Calculated properties

Calculations on monoclinic HfO2(-111) bearing 2.3 terminal and 2.3 bridging OH groups per nm², after uptake of 0.8 HCl per nm² (surface unit cell of 1.31 nm²) with r2SCAN+rVV10 yield a mean Bader charge (added Cl bonded to 1 Hf) of -0.72 e and a mean Cl-Hf bond length (added Cl bonded to 1 Hf) of 2.485 Å. With optB88-vdW//rev-vdW-DF2, we obtain for the reaction Ir(acac)(CO)* → Ir(acac)* + CO* on Al/Ir-terminated IrAl(110) (acac: acetylacetonate) (remark: the same calculation in rev-vdW-DF2 missed its lab check; the barrier may be far too high, as the path may not begin at the reactant's lowest pose) an activation barrier from the adsorbed reactant of 0.63 eV.